{"formula": "Mo3Nb2Se10", "sg": "Cm", "case": "at p = 2 GPa", "xc": "r2SCAN+D3(BJ)", "remark": "doubtful: the average over energy may be far from the value at the Fermi level itself, and can even change the other way", "electronic density of states near the Fermi level (within about 0.4 eV) [states/eV per atom]": 0.269}